* (2×1)-reconstructed silicon (100) surface with one fluorine atom bonded to each dimer atom, recoil ejection of Si from the surface, one trajectory following a 13.61 eV push of Si directly away from the surface along its normal, 4 Si-Si bonds holding it, 2.71 Å beneath the uppermost atom, 1.18 nm² cell at 0 K: r²SCAN molecular dynamics ΔE_pot(t = 5.68 fs) 1.57 eV, ΔE_pot(t = 11.96 fs) 4.13 eV, ΔE_pot(t = 17.87 fs) 5.30 eV, ΔE_pot(t = 25.79 fs) 6.60 eV, ΔE_pot(t = 34.72 fs) 7.63 eV, ΔE_pot(t = 44.52 fs) 8.20 eV
* aqueous oxidation of the Si-Si bond of Si(OH)3-SiH2BH3⁻ (a cluster model of boron-doped silicon) by peracetic acid, extra explicit H2O: 3, etchant: 1 mol/L, reaction type: multistep oxidation: LC-ωPBE-D3(BJ)/SMD//B3LYP-D4 (remark: this method missed its lab check; the change with temperature is unreliable) log10 of the per-bond transition state theory rate in s⁻¹ at 80 °C in 1 M etchant -3.4
* MoP (P-6m2, no. 187), rhenium diffusion by exchange with a vacancy, on the Mo sublattice, in a pair with one Mo vacancy: r²SCAN Bader charge of Re in the lowest-energy configuration 0.39 e, magnetic moment of Re in the lowest-energy state 0 μ_B, ground-state relaxation volume -4.4 Å³, minimum Re-P distance in the ground state 2.43 Å
* non-crystalline In–Ga–Zn oxide with [In]:[Ga]:[Zn] = 1:3:6, Ga atom (bonded to 4 O at 1.81 to 1.94 Å), defect-free, melt-quenched sample 6: LAK on r²SCAN geometries (remark: such values missed their lab check; a learned potential made the glass) gallium-71 quadrupolar coupling C_Q 18.7 MHz
* AlN, magnesium-for-aluminum substitution next to a zinc-for-aluminum substitution (MgAl–ZnAl), charge +1, spin 3/2, about C1 symmetry, nucleus: N with 3 Al at 1.89 to 1.92 Å and 1 Zn at 2.07 Å, 6.12 Å from the atom with the most spin: HSE06 (remark: the ground state is unsure) N_p↑ − N_p↓ in the atom's PAW sphere 0.347 electrons
* SrTiO3 (Pm-3m, no. 221), cleavage along the (111) plane, Pm-3m perovskite, cleavage through an atomic plane with its atoms shared between the two fracture surfaces, O termination on one side, mixed Sr and O termination on the other: r²SCAN (remark: in r2SCAN the structure is unstable, or nearly so, even before it's strained; may depend on the slab's thickness; this cut was chosen for its relaxed work, and a flat one may break fewer bonds; on a k-mesh that may miss the band edges) theoretical band gap of the widely separated, unrelaxed cleaved halves 0.79 eV
* the gas-phase protolysis Hf(CH3O)4 + N2H4 → Hf(NH2NH)(CH3O)3 + CH3OH: PW6B95-D3(BJ)//ωB97X-D3(BJ) (remark: the same calculation in ωB97M-V missed its lab check on activation energies; the saddle lies below the separated products) enthalpy of activation at 298 K (singlet pathway, from separated reactants) 9.6 kJ mol⁻¹
* polar orthorhombic (Pca21) HfO2 with La on 6.25% of the cation sites and H on 3.12% of the anion sites, stress-free, one quasi-random Hf30La2O62H2 cell, uniform polarization reversal through the tetragonal structure: r²SCAN+rVV10 (remark: this method missed its lab check; the tetragonal structure is distorted; real films switch at far lower fields) E_c,int from the path's maximum slope, forward direction 17.7 MV/cm, backward-switching intrinsic E_c, from the steepest gradient of the energy–polarization path 11.4 MV/cm
* normal-density amorphous SiO2 generated by bond switching, one Xe atom, most stable site in a single supercell, center 3.22 Å from the nearest unperturbed host atom, shortest guest–host distance d(Xe–O) = 3.28 Å: rev-vdW-DF2 on r²SCAN+rVV10 geometries (remark: not checked against measurements; the glass is a bond-switching model) gas insertion energy E_ins (w.r.t. the free gas, negative for binding) -0.30 eV
* amorphous Ga2O3, O atom (bonded to 4 Ga at 1.86 to 2.25 Å), defect-free, melt-quenched sample 7: LAK on r²SCAN geometries (remark: such values missed their lab check; a learned potential made the glass) ¹⁷O C_Q -4.01 MHz
* Ga-Zn-O in the amorphous phase (Ga:Zn at. ratio 1:1), Zn atom (bonded to 4 O at 1.88 to 2.01 Å), defect-free, melt-quenched sample 3: r²SCAN with semicore states (remark: such values missed their lab check; a learned potential made the glass) ⁶⁷Zn quadrupole coupling constant (C_Q) -18.3 MHz
* manganese segregated at the Rh(111)∥N-terminated wz-AlN(000-1) coincidence interface, 1 solute per 0.75 nm², 4:3 surface unit cell match, twist angle 30°, AlN strain -0.1% and -0.1%: GGA-PBEsol (remark: not checked against measurements; an idealized interface, with no sites tried inside the AlN) minimum segregation energy over all sites, relative to a substitutional site in bulk Rh (negative if bound) -0.38 eV
* m-HfO2, aluminum-for-hafnium substitution next to a vacancy on the oxygen sublattice (AlHf–VO), O site type: 4 × Hf at mean 2.20 Å, spin polarization 0 μB at q = -1 and 1 μB at q = -2: HISS + one-dimensional multiphonon theory with HSE06 coupling (remark: the pair isn't bound at some charges; such values missed their lab check badly, and real capture can be far faster) electron trapping cross-section at room temperature, direct multiphonon mechanism, trap charge -1 before capture 1.7e-18 cm²
* heterobilayer of PtSSe over PtS2, stacked AbC AcB, with atomic planes Se, Pt, S from the bottom up in the upper layer, sites labeled bottom to top, uppercase for anions and lowercase for cations, strained to the same lattice parameter: r²SCAN+rVV10 (remark: not checked against measurements) VBM relative to the vacuum level above (at 0.23 of the way from Γ to K) -6.467 eV, share of the VBM partial charge density in layer 1 from the bottom 35 %, share of the VBM partial charge density in layer 2 from the bottom 65 %, CB minimum w.r.t. the vacuum above the top surface (k at 0.50 of Γ→M) -5.224 eV, layer-resolved CBM weight (layer 1, numbered bottom to top) 75 %, layer-resolved CBM weight (layer 2, numbered bottom to top) 25 %
* HfZrO4 (Pc, no. 7), aluminum-for-zirconium substitution next to a nitrogen-for-oxygen substitution (AlZr–NO), polar orthorhombic phase, Hf and Zr in alternate (001) planes, charge +1, spin 1/2, on the O site with 1 Hf and 2 Zr at a mean 2.11 Å, about C1 symmetry, nucleus: O with 2 Hf at 2.03 to 2.13 Å and 1 Zr at 2.11 Å, 2.61 Å from the atom with the most spin: HSE06 N_p↑ − N_p↓ in the atom's PAW sphere 0.023 electrons
* •Si≡C_3 centre near the polar-face 4H-SiC/SiO2 interface, 0.8 Å into the 4H-SiC from interface 1, the Si face, (0001), of 4H-SiC against SiO2, total charge 0, reaction: Si-F + H2O → Si-OH + HF: HISS + transition-state theory with a kT/h prefactor (remark: one path at one site in one model; the bonds that change differ from those named; not checked against measurements) order of magnitude, log10(k/s⁻¹), of the forward rate with zero-point vibrational energy correction at 125 °C -22.0, order of magnitude, log10(k/s⁻¹), of the forward rate with zero-point vibrational energy correction at 400 °C -7.5, common logarithm of the zero-point-corrected back-reaction rate in s⁻¹ at 125 °C -17.0, common logarithm of the zero-point-corrected back-reaction rate in s⁻¹ at 400 °C -4.6
* In-Ga-O in the amorphous phase (In:Ga at. ratio 1:1), In atom (with a share of the trapped electrons; neighbours O at 2.06, 2.11 and 2.24 Å; nearest metal In at 2.79 Å; 4.55 Å from the defect) at interstitial H (charge -1; as a hydroxyl; nearest metals Ga at 2.3 Å, Ga at 2.6 Å, In at 2.6 Å, Ga at 2.7 Å and In at 2.7 Å): HSE06 ΔSCF on r²SCAN geometries (remark: not checked against measurements; a learned potential made the glass; metals trap two of the electrons, and in HSE06 such forms are almost never as stable as charge +1; includes a lasting rearrangement of the glass; without the cell's charged background, about 0.2 eV higher per unit of positive charge) In 3d core-level binding energy shift relative to the In average in the defect-free film -0.11 eV
* breaking of the Y-O bond in a cluster model of Y2O3, Y(OH)2(H2O)-OY(OH)2(H2O), by aqueous H2O2 along a pathway that preserves the latter's O-O bond, 3 additional explicit H₂O, etchant at 1 mol L⁻¹, path starting with binding of the new group at the metal center: ωB97M-V/SMD//B3LYP-D4 (remark: this method missed its lab check; the metal has fewer neighbors than in many solids, so may react far more easily than its film; the metal may hold too few waters; ωB97M-V's barriers on metals are below measured ones; forms with a further bridge, which can be much lower, were left out) gas-phase electronic contribution to the activation free energy at 25 °C 41.1 kJ mol⁻¹, continuum solvation contribution to ΔG‡ at 25 °C -4.5 kJ mol⁻¹, ΔZPE term of the free-energy barrier ΔG‡ at 25 °C 2.4 kJ mol⁻¹, thermal correction to ΔH‡ at 25 °C (ZPE not included) -6.3 kJ mol⁻¹, −TΔ‡S (25 °C) 15.6 kJ mol⁻¹
* fluorine substituting for oxygen in amorphous indium gallium oxide with In:Ga = 2:1, O site, d(O–Ga) = 1.87, 1.89 Å and d(O–In) = 2.41, 2.47 Å in the pristine structure: HSE06 (relaxed in HSE06) (remark: a learned potential made the glass; not checked against measurements; one site in one model; includes a lasting rearrangement of the glass) Fermi level, counted upwards from the conduction band minimum, at which the ion takes two electrons and parts into a neutral O vacancy and a distant ion (charge +1) 0.94 eV
* CdTe, fluorine-for-tellurium substitution (FTe), ground-state configuration in each charge state: HSE06 (remark: not checked against measurements) formation energy change ΔE_form at the VBM for defect charge -1 and a -1.5% hydrostatic change in cell volume -134 meV, ΔE_f at -2% biaxial strain in the (001) plane, lowest-energy defect orientation, q = -1, E_F = E_VBM -324 meV, ΔE_form (-1% strain, uniaxial stress ∥ [110], q = -1, E_F at VBM, most stable orientation) -112 meV, ΔE_form (+1% strain, uniaxial stress ∥ [110], q = -1, E_F at VBM, most stable orientation) -14 meV
* S-adsorbed Rh(100) (θ = 7.0 S/nm², initially adsorbate-free surface), reaction S(g) → S(surface), 1.15 nm² surface cell: RPBE//r²SCAN+rVV10 (remark: r2SCAN+rVV10 missed its lab check; its electronic state is in doubt; r2SCAN+rVV10's magnetism here may be an artefact) average reaction energy from zero to this coverage -5.26 eV
* ZnInGaO4 (R3m, no. 160), calcium-for-zinc substitution (CaZn), ordered host, defect in charge state 0: HSE06 (partly with r²SCAN force constants) + T-matrix (remark: not checked against measurements; the real, disordered material conducts heat much less well) frequency of the lowest phonon-scattering resonance, sharp or broad, determined from scattering phase shifts 4.9 THz
* bare, unpassivated NiSi(010) (space group No. 62, Pnma setting, b shortest), C atom (bonded to 3 C and Ru) of intact adsorbed Ru(EtCp)2, surface coverage 0.44 nm⁻²: r²SCAN on r²SCAN+rVV10 geometries (remark: the thin slab distorts; the surface is metastable, as it has a lower form; partly dissociated, with a bond stretched by over 18%) C Bader charge (ground state) -0.09 e, Bader atomic charge q(C) in the core-hole final state, hole charge counted -1.19 e, Bader electrons gained by the adsorbate upon core-hole creation (overestimates the charge transfer) 0.77
* O_i point defect near the interface of a-HfO2 on a-In2O3, interface 2, 3.4 Å into a-HfO2, charge 0: bonded to 3 Hf + 1 O, charge -2: bonded to 3 Hf, E_F at VBM of a-In2O3, against gas-phase O2 molecules: HSE06 (remark: one site in one model; its depth differs with its charge; not checked against measurements) formation energy, charge state -2 5.76 eV